DFT results

| Compound | System | Theory | Remark | Result |
|---|---|---|---|---|
| hydroxylated α-Al2O3(0001) slab bearing 15.3 bridging OH per square nanometer of surface | band of the Hf-O stretch of O bonded to two Al and Hf (mixed with the Al-O stretch of O bonded to two Al and Hf; one mode per cell) at the reacting site after the step O-H* + HfI4 → O-HfI3* + HI, cell covering 1.4 square nanometres | rev-vdW-DF2 | the product may have lower forms | ⟨d⟩ of the stretching bonds 1.963 Å |
| W(110)-(2×1)-O with O in threefold hollows at half-monolayer coverage | band of the symmetric N-C stretch of CH3 bonded to N (one mode per cell) at the reacting site after the step SiMe3(NMe2) → SiMe3* + NMe2*, cell covering 1.1 square nanometres | r2SCAN+rVV10 | the product may have lower forms | ⟨d⟩ of the stretching bonds 1.471 Å; bond-projected interatomic force constant in Cartesian coordinates 17.0 eV/Å² |
| β-Si3N4(0001) with surface densities of 6.0 nm⁻² for NH2 and 6.0 nm⁻² for NH | band of the symmetric N-C stretch of CH3 bonded to N (one mode per cell) at the reacting site after the step N-H* + Mo(NtBu)2(NMe2)2 → N-Mo(NtBu)2(NMe2)* + HNMe2, cell covering 1.5 square nanometres | PBEsol | the product may have lower forms | ⟨d⟩ of the stretching bonds 1.445 Å |
| bare Mo(110) surface | band of the C-H stretch of CH3 bonded to N (the lower in wavenumber of 2 such; 2 modes per cell) at the reacting site before the step NMe2* → NMe* + CH3* (earlier: NMe2 is adsorbed alone), cell covering 1.1 square nanometres | rev-vdW-DF2 | - | ⟨d⟩ of the stretching bonds 1.114 Å |
| amorphous SiO2 with 4.1 OH per nm² | band of the O-H stretch of hydrogen-bonded OH bonded to Si (the 2nd highest in wavenumber of 3 such; one mode per cell) at the reacting site before the step O-H* + (O)2Hf(NEtMe)2* → (O)3Hf(NEtMe)* + HNEtMe (earlier: Hf(NEtMe)4 binds at O-H and loses NEtMe as HNEtMe, then the grafted group loses NEtMe as HNEtMe to another O-H), 1.5 nm² cell | rev-vdW-DF2 | one small patch, and a learned potential made the glass | ⟨d⟩ of the stretching bonds 0.985 Å |
| Ru(0001) with 0.25 ML of O in hcp hollows, (2×2) | band of the symmetric Ru-F stretch of F bonded to two Ru (one mode per cell) at the reacting site after the step WF6 → WF5* + F*, cell covering 1.0 square nanometres | r2SCAN+rVV10 | the product may have lower forms | ⟨d⟩ of the stretching bonds 2.152 Å; bond-projected interatomic force constant in Cartesian coordinates 4.4 eV/Å² |
| clean p(2×2)-reconstructed Ge(100) surface with asymmetric dimers | band of the Ge-O stretch of O bonded to Ge and Mo (one mode per cell) at the reacting site after the step MoO2Cl2 → MoO2Cl* + Cl*, cell covering 1.3 square nanometres | PBEsol | the product may have lower forms | ⟨d⟩ of the stretching bonds 1.908 Å |
| a-InGaZnO4 terminated by OH at an areal density of 6.9 nm⁻² | band of the symmetric Si-H stretch of SiH2 bonded to two O (one mode per cell) at the reacting site after the step O-SiH2(NEt2)* + H2O → O-SiH2(OH)* + HNEt2 (earlier: SiH2(NEt2)2 binds at O-H and loses NEt2 as HNEt2), cell covering 1.2 square nanometres | r2SCAN+rVV10 | one small patch, and a learned potential made the glass; the product may have lower forms | ⟨d⟩ of the stretching bonds 1.493 Å; bond-projected interatomic force constant in Cartesian coordinates 15.0 eV/Å² |
| Ir(111) covered by a quarter monolayer of fcc-hollow O in a (2×2) structure | band of the O-H stretch of weakly hydrogen-bonded OH bonded to two Ir (one mode per cell) at the reacting site after the step RuCp2 → C10H9Ru* + H* (RuCp2 dissociates at a C-H bond of a ring), cell covering 1.0 square nanometres | rev-vdW-DF2 | the product may have lower forms | ⟨d⟩ of the stretching bonds 1.004 Å |
| H-terminated Si(100)-(2×1) (one H per dimer atom) | band of the C-C stretch of CH bonded to two C and Hf (mixed with the bend of CH bonded to two C and Hf; C-C stretch of CH3 bonded to C; the highest in wavenumber of 3 such; 2 modes per cell) at the reacting site after the step Si-H* + Hf(MeCp)2Me(OMe) → Si-Hf(MeCp)2(OMe)* + CH4, cell covering 1.2 square nanometres | r2SCAN+rVV10 | the product may have lower forms | ⟨d⟩ of the stretching bonds 1.413 Å; bond-projected interatomic force constant in Cartesian coordinates 29.0 eV/Å²; contribution of the assigned motion to the band 44 % |
| AlN(10-10) surface with each top-layer Al capped by one OH and each top-layer N by one H | band of the antisymmetric Al-N stretch of NH bonded to three Al (one mode per cell) at the reacting site before the step O-H* + HfCl4 → O-HfCl3* + HCl, cell covering 0.9 square nanometres | HSE06-D3(BJ) | - | ⟨d⟩ of the stretching bonds 1.894 Å |
| hydroxylated monoclinic HfO2(-111) slab carrying 2.3 bridging and 2.3 terminal OH groups per square nanometer | band of the Hf-O stretch of OH bonded to two Hf (mixed with the bend of OH bonded to two Hf; the higher in wavenumber of 2 such; one mode per cell) at the reacting site after the step O-H* + HfCl4 → O-HfCl3* + HCl, cell covering 1.3 square nanometres | PBEsol | the product may have lower forms | ⟨d⟩ of the stretching bonds 2.046 Å |
| clean (001) surface of WO3 in the monoclinic phase | band of the antisymmetric Mo-O stretch of O bonded to Mo and W (mixed with the W-O stretch of O bonded to Mo and W; one mode per cell) at the reacting site after the step MoO2Cl2 → MoO2Cl* + Cl*, cell covering 1.1 square nanometres | PBEsol | the product may have lower forms | ⟨d⟩ of the stretching bonds 1.814 Å |
| hydroxylated m-ZrO2(-111) surface at a bridging OH coverage of 4.5 nm⁻² | band of the Zr-O stretch of OH bonded to Hf and Zr (one mode per cell) at the reacting site after the step O-HfCl3* + H2O → O-HfCl2(OH)* + HCl (earlier: HfCl4 binds at O-H and loses Cl as HCl), cell covering 1.3 square nanometres | PBEsol | the product may have lower forms | ⟨d⟩ of the stretching bonds 2.173 Å |
| La2O3(0001) (hexagonal, hydroxylated, 10.0 OH/nm²) | band of the O-H stretch of hydrogen-bonded OH bonded to Hf and two La (one mode per cell) at the reacting site before the step O-HfCl3* + H2O → O-HfCl2(OH)* + HCl (earlier: HfCl4 binds at O-H and loses Cl as HCl), cell covering 1.2 square nanometres | PBEsol | one of several forms of this termination | ⟨d⟩ of the stretching bonds 1.007 Å |
| bare Al(111) surface | band of the C-C stretch of CH bonded to two C (the 2nd highest in wavenumber of 4 such; 2 modes per cell) at the reacting site after the step RuCp2 → Ru(C5H5)* + C5H5*, cell covering 1.1 square nanometres | rev-vdW-DF2 | the product may have lower forms | ⟨d⟩ of the stretching bonds 1.424 Å |